GGA-PBE predicts that Hf$_{2}$NbO$_{6}$ (P$\bar{3}$m1) (-2.4% uniaxial strain along [0001]) has a calculated bandgap energy of 0.00 eV. GGA-PBE gives Ta$_{3}$NbCo$_{8}$ (R3m) (+3% biaxial strain in the (0001) plane, other dimensions held) an average nearest-neighbor distance of 2.527 Å, a minimum first-shell distance around Nb of 2.786 Å and a d$_{max}$ from Nb to its first coordination shell of 2.962 Å. GFN1-xTB (tight binding) gives TaW$_{3}$Se$_{8}$ (Pmm2) (+3% biaxial strain in the (010) plane, other dimensions held) a density of states N(E) averaged over approximately E$_{F}$ ± 0.4 eV of 0.281 states/eV per atom, a strain energy per atom of 19.82 meV/atom and a mean in-plane normal stress in the tension-positive convention of 5.394 GPa. PET-OMAD-S (machine-learned potential) gives Ba$_{2}$ZrTiSe$_{6}$ (P$\bar{3}$m1) an E$_{f}$ of -1.57 eV/atom.